{"formula": "Cu(111) (clean surface)", "case": "surface Cu atom (bonded to 9 Cu, and to 2 Si of the adsorbate; 0.1 Å above the adsorbate-free surface's top heavy atom; one of 2 alike) beside intact adsorbed Si3H8, surface coverage 1.14 nm⁻²", "xc": "PBEsol ΔSCF on r2SCAN+rVV10 geometries", "remark": "its lab check passed, but had no case like this; partly dissociated, with a bond stretched by over 18%", "BE(Cu 2p3/2) relative to the Fermi edge with single-line experimental calibration [eV]": 933.43, "Cu 2p3/2 chemical shift referenced to the substrate's own Cu 2p3/2 line [eV]": 0.62}
{"formula": "adsorbate-free α-Al2O3(0001)", "case": "ordered monolayer of the sulfonic acid C6H6O3S (R-SO3H → RSO3* + H*, R = phenyl, H* on a surface anion)", "xc": "optB88-vdW on rev-vdW-DF2 geometries", "remark": "not checked against measurements; a small difference, which magnifies errors", "ΔE per added molecule (2.56 → 3.41 molecules/nm², ΔE < 0 favorable) [eV]": -3.0}
{"formula": "[YF6]³⁻ anion in water", "case": "octahedrally coordinated, singlet spin state", "xc": "B3LYP-D4/C-PCM with 12 explicit outer waters", "average yttrium–fluorine bond length [angstrom]": 2.210, "count of donated hydrogen bonds to outer-sphere water": 0.00, "nHB accepted from outer-shell waters": 12}
{"formula": "an O vacancy near the interface of HfO2 on Si(001)", "case": "3.8 Å into the amorphous HfO2 from interface 1, the upper (001) face of Si against HfO2, at a site bonded to 4 Hf", "xc": "TASK", "remark": "one site in one model; not converged with the cell's size; a lower structure may be missing; the same calculation in HSE06 missed its lab check", "effective U for charge state +1 [eV]": -0.34}
{"formula": "gas-phase dissociation MgH(NHMe)⁻ → MgH⁻ + NHMe", "xc": "ωB97M-V//ωB97X-D3(BJ)", "remark": "not checked against measurements", "reaction energy for dissociation at 0 K [eV]": 2.48}
{"formula": "diamond-cubic Ge (Fd-3m) with 3.12% of its atoms replaced by Sn (1.4×10²¹ cm⁻³)", "case": "neutral dopants arranged periodically, fixed undoped r2SCAN cell, without spin-orbit interaction, Ec evaluated at L", "xc": "DFT (r2SCAN)", "remark": "not checked against measurements", "root-mean-square matrix element for electron scattering by dopants, multiplied by the cell volume, at wavevector transfer 1.11 Å⁻¹ and 0.03 eV from the band edge [eV Å³]": 35}
{"formula": "amorphous SiO2 with 4.1 OH groups per square nanometer", "case": "reaction O-H* + SiH(NMe2)3 → O-SiH(NMe2)2* + HNMe2 (first ligand exchange), slab model with a 1.45 nm² lateral cell", "xc": "RPBE//r2SCAN+rVV10", "remark": "r2SCAN+rVV10 missed its lab check on barriers; a higher saddle may lie on the way; a lower path may exist; one patch of a glass that a learned potential made; the saddle covers only a later part of the step", "forward reaction barrier from the adsorbed state [eV]": 0.50, "ETS − E(separated reactants) [eV]": 0.66, "Ea,rev (from adsorbed products) [eV]": 1.01, "energetic span of the reaction path, desorption included (largest rise from any state to a later one) [eV]": 0.66}
{"formula": "CaF2", "sg": "Fm-3m", "case": "Ge on Ca's site", "xc": "r2SCAN with HSE06 band edges", "remark": "a charge may not be stable", "ZPL (h⁺ capture at q = -1) [eV]": 7.99, "Franck–Condon shift for hole capture at charge -1 [eV]": 2.54, "average phonon energy ⟨ħω⟩ for hole trapping at a defect of charge -1 [meV]": 33, "lower bound on the electron–phonon coupling strength (Huang–Rhys S) for hole capture at defect charge -1": 77.9, "ΔEb (classical, nonradiative hole capture, q = -1) [eV]": 2.93, "spectral width of the emission at T = 300 K (h⁺ capture, initial q = -1) [eV]": 0.91}
{"formula": "gaseous FeOCl2⁻", "case": "sextet, anion of: dichlorooxoiron", "xc": "r2SCAN-D4//ωB97X-D3(BJ)", "remark": "the quartet is spin-contaminated, so the true gap may differ much", "relative electronic energy of the quartet state (sextet = 0) [eV]": 0.50}
{"formula": "amorphous In-Ga-Zn oxide (In:Ga:Zn = 4:2:3)", "case": "O atom (bonded to 1 In and 2 Ga; 1.99 Å from the defect) at interstitial H (charge -1; as a hydroxyl; nearest metals Zn at 2.4 Å, Zn at 2.4 Å, Ga at 2.5 Å, Zn at 2.6 Å and Ga at 2.8 Å)", "xc": "DFT (r2SCAN)", "remark": "such values missed their lab check; a learned potential made the glass; it may ionize in a larger cell; metals trap two of the electrons, and in HSE06 such forms are almost never as stable as charge +1", "oxygen-17 quadrupolar coupling C_Q [MHz]": 4.73, "asymmetry ηQ of the quadrupole coupling tensor": 0.09}
{"formula": "H2O2-induced Ge–Si bond oxidation in aqueous medium for a cluster mimicking SiGe beneath a native oxide film (Ge(OSiH3)3-SiH3)", "case": "3 extra explicit H2O, [etchant] = 1 M, multistep oxidation pathway", "xc": "LC-ωPBE-D3(BJ)/SMD//B3LYP-D4", "remark": "this method missed its lab check; ωB97M-V's barriers for Ge and SiGe are far above those from measured etch rates", "activation free energy at 25 °C (largest rise from the reactants or any earlier minimum) [kJ/mol]": 98.6, "log10 of the pseudo-first-order Eyring rate constant per bond in s⁻¹ at 25 °C and 1 mol/L etchant": -4.5}
{"formula": "TaF(OH)⁻ formation by electron attachment to gas-phase TaF2(OH) with loss of a neutral fluorine atom", "xc": "B2GP-PLYP-D3(BJ)//ωB97X-D3(BJ)", "remark": "not checked against measurements; a ground state's spin is unsure", "thermochemical onset at 0 K [eV]": 5.67}
{"formula": "gas-phase reaction SiCl(CH3)3 + Si(NH2)3 → Si(CH3)3 + SiCl(NH2)3", "case": "second reactant: a molecular model of a K centre, which is a threefold Si with an unpaired electron; surface modeled: silicon nitride", "xc": "PBE0-D3(BJ)//ωB97X-D3(BJ)", "remark": "not checked against measurements", "298 K activation enthalpy for the doublet channel measured from the separated-reactant asymptote [kJ/mol]": 42.6}
{"formula": "calcium-doped tetragonal ZrO2 (space group P42/nmc) with Ca on 3.12% of its cation sites and compensating vacancies on 1.56% of its O sites", "case": "εxx = εyy = -2% referred to the polar phase's (001) plane, this phase's own lowest-energy orientation, one SQS realization, Zr31CaO63", "xc": "HSE06 on r2SCAN+rVV10 geometries", "remark": "the same calculation in r2SCAN+rVV10 missed its lab check", "energy relative to the polar orthorhombic Pca2_1 film [meV per formula unit]": 11.1}
{"formula": "β-Si3N4", "sg": "P63/m", "case": "O on N's site, on the N site with 3 Si neighbours at a mean 1.74 Å, net spin 1 μB at charge -2 and 0 μB at charge -3, in a metastable form at charge -2", "xc": "hybrid DFT (HSE06)", "remark": "it has rearranged away from the named sites; one charge is never the lowest (negative U); such values missed their lab check", "lattice relaxation energy in charge state -2, starting from the relaxed structure of charge state -3 [eV]": 0.93, "HR factor, q = -2, starting at the q = -3 geometry": 15, "effective vibrational quantum ħΩ at charge -2 along the generalized coordinate Q between charge states -2 and -3 [meV]": 54, "lattice relaxation energy in charge state -3, starting from the relaxed structure of charge state -2 [eV]": 0.95, "HR factor, q = -3, starting at the q = -2 geometry": 14, "effective vibrational quantum ħΩ at charge -3 along the generalized coordinate Q between charge states -2 and -3 [meV]": 58}
{"formula": "Cu2O(100) model of the Cu native oxide, with 5.6 bridging OH sites per nm²", "case": "reaction O-H* + RuO4 → O-RuO3(OH)*, 1.43 nm² of surface per supercell", "xc": "rev-vdW-DF2//r2SCAN+rVV10", "remark": "r2SCAN+rVV10 missed its lab check on barriers; a lower path may exist; a structure isn't fully relaxed; its electronic state is in doubt; the path was followed in a higher electronic state", "energy of the transition state with respect to the separated reactants [eV]": -0.56}
{"formula": "SiC", "sg": "F-43m", "case": "S on C's site at the extrinsic stacking fault on (111), charge 0", "xc": "DFT (r2SCAN)", "remark": "not checked against measurements; the charge may not stay on the guest", "E_seg at the site nearest the fault plane, negative for binding [eV]": 0.794, "segregation energy at the lowest-energy site near the fault (negative = bound) [eV]": 0.523, "change in fault energy per 1% of sites, estimated for a dilute random solid solution [mJ/m²]": 53.1}
{"formula": "Li + Nb system (two neutral atoms in free space)", "case": "lowest-energy electronic state found", "xc": "scalar-relativistic r2SCAN", "ΔE from the lowest to the next-lowest electronic configuration found at R = 0.35 Å [eV]": 0.12, "ΔE from the lowest to the next-lowest electronic configuration found at R = 0.4 Å [eV]": 0.13, "ΔE from the lowest to the next-lowest electronic configuration found at R = 0.45 Å [eV]": 0.44, "ΔE from the lowest to the next-lowest electronic configuration found at R = 0.5 Å [eV]": 0.02, "ΔE from the lowest to the next-lowest electronic configuration found at R = 0.6 Å [eV]": 0.66, "ΔE from the lowest to the next-lowest electronic configuration found at R = 0.8 Å [eV]": 0.98}
{"formula": "amorphous SiO2 (OH/Si = 1/6, modeled as Si36O75H6)", "case": "reaction Si-OH + H2O → Si-OH + H2O of one molecule with one Si-OH bond, at one 1.6 Å bond picked as typical, with the attacked Si bonded to 4 O, and the leaving O to 1 H and 1 Si at an angle of 126° to the bond, before the molecule comes", "xc": "r2SCAN+rVV10", "remark": "the glass is a bond-switching model", "net atomic charge on the attacked Si (Bader) [e]": 3.26, "net Bader charge on the departing O [e]": -1.46}
{"formula": "protonolysis reaction SiCl(CH3)3(g) + HCl(g) → SiCl2(CH3)2(g) + CH4(g)", "xc": "r2SCAN-D4//ωB97X-D3(BJ)", "ΔrH(298 K) [kJ/mol]": -103.5}
{"formula": "Zr5Pb3Sn", "sg": "P63/mcm", "case": "r²SCAN geometry", "xc": "LAK + Boltzmann transport with a constant relaxation time", "remark": "the same calculation in r2SCAN missed its lab check on Hall coefficients for a constant mean free path; so anisotropic that a polycrystal's value can lie far from the mean", "ordinary low-field Hall coefficient RH for B ∥ a at 295 K (negative for electrons) [×10⁻¹⁰ m³/C]": -2.14, "RH (ordinary, B → 0, B ∥ c, T = 295 K, negative if electron-like) [×10⁻¹⁰ m³/C]": 6.97, "direction-averaged ordinary low-field Hall coefficient RH at 295 K (negative for electrons) [×10⁻¹⁰ m³/C]": 0.897}
{"formula": "Si(100) 2×1 with both atoms of every dimer bearing one Cl", "case": "etch step (*Ge)SiCl3 + Cl(g) → *Ge• + SiCl4(g) (Cl• breaking the last Si-Ge back bond, from the Si side; once the site has reacted with 2 Cl2; Ge in place of three of the site's Si neighbours), periodic surface cell, 1.18 nm² in area", "xc": "rev-vdW-DF2//r2SCAN+rVV10", "remark": "not checked against measurements; includes the strain of a crowded layer; without the halogen atom's spin-orbit coupling", "ΔE_ads before reaction (negative if bound) [eV]": -0.49}
{"formula": "amorphous In-Ga-Zn oxide (In:Ga:Zn = 1:2:1)", "case": "O atom (bonded to 1 In, 1 Ga and 2 Zn at 1.88 to 2.39 Å), defect-free, quenched sample 2", "xc": "DFT (r2SCAN)", "remark": "such values missed their lab check; a learned potential made the glass; the sign means little, as η is near 1", "oxygen-17 quadrupolar coupling C_Q [MHz]": 2.14, "asymmetry ηQ of the quadrupole coupling tensor": 0.98}
{"formula": "amorphous oxide of In and Ga in the atomic ratio 1:1", "case": "O atom (bonded to 2 In and 1 Ga; 3.12 Å from the defect) at an O vacancy (charge 0; the missing O was bonded to 3 In and 1 Ga; nearest metals Ga at 1.7 Å, In at 2.0 Å, In at 2.5 Å, In at 2.7 Å and In at 3.2 Å)", "xc": "DFT (r2SCAN)", "remark": "not checked against measurements; a learned potential made the glass; it may ionize in a larger cell; with the core hole its sign may differ", "O 1s binding energy shift without final-state effects, relative to the O average in the defect-free film [eV]": 0.52, "initial-state chemical shift of the O 1s XPS binding energy from the same atom's defect-free value [eV]": -0.03}
{"formula": "the gas-phase ligand exchange NiCp2 + AlH3 → NiHCp + AlH2Cp", "xc": "transition-state theory with Eckart tunneling on r2SCAN-D4//ωB97X-D3(BJ)", "remark": "not checked against measurements; in ωB97M-V at 300 °C it's limited by the products' separation, so only an upper bound; overstated, as the saddle lies below the reactants", "log10 rate constant (cm3 molecule-1 s-1, 100 °C, high-P limit)": -19.0, "log10 rate constant (cm3 molecule-1 s-1, 200 °C, high-P limit)": -16.3, "log10 rate constant (cm3 molecule-1 s-1, 300 °C, high-P limit)": -14.6, "log10 rate constant (cm3 molecule-1 s-1, 400 °C, high-P limit)": -13.4}
{"formula": "bare (111) face of Pt", "case": "one impact of a neutral 6.8 eV Xe atom, incidence angle 30° from the surface normal, impact parameters 1.91 and 0.58 Å to two top-layer Pt atoms, slab at 0 K, at peak force on the projectile", "xc": "r2SCAN+rVV10 on r2SCAN geometries", "remark": "not checked against measurements; one trajectory, not a mean", "potential energy relative to the slab at rest and the projectile at infinity [eV]": 3.29}
{"formula": "self-trapped holes (a peroxide at charge +2) in amorphous In-Ga-Zn oxide (In:Ga:Zn = 2:1:2)", "case": "on atoms within a few Å of an O site at the top of the valence band, originally bonded to Ga at 1.90 Å, Zn at 1.94 Å, Zn at 2.04 Å, In at 2.11 Å", "xc": "HISS", "remark": "a learned potential made the glass; not checked against measurements, and a related check on crystals missed; a single hole may be bound too weakly; one site in one model; includes a lasting rearrangement of the glass", "effective correlation energy U_eff [eV]": -0.97}
{"formula": "splitting of chemisorbed SiH2F into adsorbed SiHF and a hydrogen adatom on Si-terminated CoSi2(111)", "xc": "optB88-vdW//rev-vdW-DF2", "remark": "not checked against measurements", "reaction energy at infinite separation of the adsorbed species [eV]": -0.23}
{"formula": "zinc-blende Ge0.5Si0.5", "case": "zinc interstitial (Zn_i), ordered crystal model, 1E20/cm3 uncharged defects, 300 K, relaxation-time approx.", "xc": "HSE06 (partly with r2SCAN force constants) + T-matrix and Boltzmann transport", "remark": "the same calculation in r2SCAN missed its lab check; from a small supercell, whose images affect the defect strongly; the real, disordered material conducts heat much less well", "phonon frequency at 50% cumulative lattice thermal conductivity [THz]": 1.4, "Λph at 50% cumulative κph [nm]": 970}
{"formula": "am-InGaZnO4", "case": "O atom (bonded to 1 In and 3 Zn; 3.28 Å from the defect) at an O vacancy (charge 0; the missing O was bonded to 1 In and 3 Zn; nearest metals In at 1.6 Å, Zn at 1.8 Å, Zn at 2.2 Å, Zn at 2.6 Å and In at 3.2 Å)", "xc": "DFT (r2SCAN)", "remark": "such values missed their lab check; a learned potential made the glass", "oxygen-17 quadrupolar coupling C_Q [MHz]": -2.71, "asymmetry ηQ of the quadrupole coupling tensor": 0.39}
{"formula": "the second intermediate in the aqueous cleavage of the Ti-O bond of Ti(OH)2F-OTi(OH)3 (a cluster model of TiO2) by HF2⁻", "case": "3 further explicit waters, etchant at 1 mol/L, a path on which the metal first binds the new group; at this point: with the bond whole and a new group other than water on the metal", "xc": "B3LYP-D4/C-PCM", "Ti–O_LG distance (LG: leaving group) [angstrom]": 1.888}
{"formula": "monoclinic HfO2", "sg": "P21/c", "case": "Tc on Hf's site, net spin 3 μB at charge 0 and 2 μB at charge -1", "xc": "HISS", "remark": "such values missed their lab check", "free-to-bound emission linewidth at 0 K (electron capture in charge state 0) [eV]": 0.56}